First-principles data

Task: estimate the r²SCAN+rVV10 shifted to the HSE06 gap result for lithium plutonium tin bromide (Li2PuSnBr8) (space group P-1).
Answer: 589 nm refractive index for polarization 17° off the c-axis 1.96, real part of the refractive index at 589 nm with the electric field 16° off the a axis 2.04 and 589 nm refractive index along an indicatrix axis inclined at 24° to b 2.23

Task: estimate the r²SCAN+rVV10 shifted to the HSE06 gap result for Li2AgVS4 (space group P-42m).
Answer: real part of the refractive index at 589 nm with the electric field perpendicular to c 2.29 and refractive index n<sub>c</sub> at 589 nm 2.42

Task: estimate the r²SCAN+U+rVV10 shifted to the HSE06 gap result for PuTiBr6 (space group C2/m).
Answer: refractive index at 589 nm for light polarized along b 1.96, 589 nm refractive index for polarization 44° off the c-axis 2.09 and real part of the refractive index at 589 nm with the electric field 27° off the a axis 2.17

Q: What does r²SCAN shifted to the HSE06 gap give for Ba3Sc2(PO4)4 (space group P21/c)?
A: The refractive index at 589 nm for light polarized along b is 1.70, the real part of the refractive index at 589 nm with the electric field 3° off the a axis is 1.70 and the RI at 589 nm (close to the ab-plane normal) is 1.72.

Q: What does r²SCAN+rVV10 shifted to the HSE06 gap give for C<sub>24</sub>H<sub>22</sub>I<sub>6</sub>S<sub>6</sub> (space group P-1)?
A: The 589 nm refractive index along an indicatrix axis inclined at 49° to b is 0.25, the real part of the refractive index at 589 nm with the electric field 14° off the a axis is 1.66 and the 589 nm refractive index for polarization 28° off the c-axis is 3.54.

Q: What does r²SCAN+rVV10 shifted to the HSE06 gap give for cesium tetrachlorocuprate(II) (space group Pnma)?
A: The refractive index for 589 nm light polarised parallel to the a-axis is 1.72, the refractive index at 589 nm for light polarized along b is 1.82 and the refractive index n<sub>c</sub> at 589 nm is 1.71.
In the lab, it shows a refractive index of 1.625 (at 589 nm, least principal value) and a refractive index of 1.648 (at 589 nm, middle principal value).

Task: estimate the r²SCAN shifted to the HSE06 gap result for Na3H2I (space group Immm).
Answer: refractive index for 589 nm light polarised parallel to the a-axis 1.81, refractive index at 589 nm for light polarized along b 1.80 and refractive index n<sub>c</sub> at 589 nm 1.81

Task: estimate the r²SCAN+U shifted to the HSE06 gap result for Rb<sub>2</sub>CoAuO<sub>4</sub> (space group Amm2).
Answer: refractive index for 589 nm light polarised parallel to the a-axis 2.13, refractive index at 589 nm for light polarized along b 1.60 and refractive index n<sub>c</sub> at 589 nm 1.90